Calculated properties

When perovskite DyCoO₃ is calculated with r²SCAN+U, the rms displacement along one axis at 0 K (Dy) is 0.029 Å, the rms displacement along one axis at 0 K (Co) is 0.032 Å and the rms displacement along one axis at 0 K (O) is 0.051 Å. We ran r2SCAN on rhombohedral ErAu₃Al₇ (R-3c) and found that its rms displacement along one axis at 0 K (Er) is 0.034 Å, its rms displacement along one axis at 0 K (Au) is 0.031 Å and its rms displacement along one axis at 0 K (Al) is 0.052 Å.